Computed values

With DFT (PBEsol), we obtain for VNiSi in F-43m, No. 216 (+1.12% shear strain between [001] and [110]) a mean nearest-neighbour distance of 2.340 Å, a d_min(Si–first shell) of 2.339 Å and a first-shell Si bond distance (max.) of 2.355 Å. Calculations on LaBi2 in Cmmm (on the lattice of LaSn2) with DFT (PBEsol) yield a mean nearest-neighbour distance of 3.222 Å and a mean distance between the bismuth site and the 12 closest atoms of 3.410 Å. With DFT (PBEsol), we obtain for CdHgS2 in P-4m2, No. 115 (-2.25% biaxial strain in the (001) plane, other dimensions held) a mean nearest-neighbour distance of 2.494 Å, a d_min(Cd–first shell) of 2.489 Å and a first-shell Cd bond distance (max.) of 2.489 Å. Calculations on NaNiSe2 in C2/c (+2% biaxial strain in the (001) plane, other dimensions held) with DFT (PBEsol) yield a mean nearest-neighbour distance of 2.495 Å, a d_min(Ni–first shell) of 2.283 Å and a first-shell Ni bond distance (max.) of 2.323 Å.